Computed values

PBE gives In4AlSbAs4 [#1] an In4AlSb5–In4AlAs5 mixing energy (I-4 endmembers as reference) of 8.981 meV per atom.